{"compound": "amorphous InGaZnO4", "system": "O atom (neighbours Ga at 1.84 Å (which has 4 O), Zn at 1.95 Å (4 O), In at 2.09 Å (5 O); 2.58 Å from the defect) at an O vacancy holding one H (charge +1; as H on metal; the missing O was bonded to 1 In, 1 Ga and 1 Zn; nearest metals Zn at 2.0 Å, Ga at 2.0 Å, In at 2.5 Å, Ga at 2.7 Å and Ga at 3.1 Å)", "method": "HSE06 on r²SCAN geometries", "remark": "such values missed their lab check; a learned potential made the glass", "quadrupole coupling C_Q of ¹⁷O [MHz]": 5.40, "field-gradient asymmetry η": 0.32}
{"compound": "bare Ru(0001)", "system": "isopropoxodimethylaluminium adsorbed on a full inhibitor layer of (dimethylamino)trimethylsilane (bound by SiMe3(NMe2) → SiC5H14N* + ½ H2; 1.9 per nm²), 1.57 nm² cell, gas at 10 Pa", "method": "transition-state theory on r²SCAN+rVV10", "remark": "not checked against measurements; the inhibitors move aside, over an unknown barrier; with estimated vibrations", "log10 of the equilibrium fractional coverage by the intact molecule, ignoring reactions (250 °C)": -4.6}